Calculated properties

## 4H-CSi (P63mc, #186), Mg_{Si}–F_{i} center, 4H polytype, charge 0, spin 1/2, on the quasi-cubic site of Si, about Cs symmetry, nucleus: Si with 4 C at 1.86 to 1.93 Å and 1 Mg at 2.64 Å, 1.86 Å from the atom with the most spin
HSE06 hybrid DFT results
Voronoi spin population of the atom: 0.011 electrons
PAW-sphere s spin population of the atom: -0.003 electrons
p-orbital spin population in the atom's PAW sphere: -0.007 electrons
atomic d spin population ρd (PAW sphere): 0.014 electrons

## monoclinic HfO2 (P21/c), Pd on Hf's site, charge +2, spin 1, about C1 symmetry, nucleus: Hf with 7 O at 2.02 to 2.29 Å, 2.29 Å from the atom with the most spin
PBEsol on HSE06 geometries results
Voronoi spin population of the atom: -0.015 electrons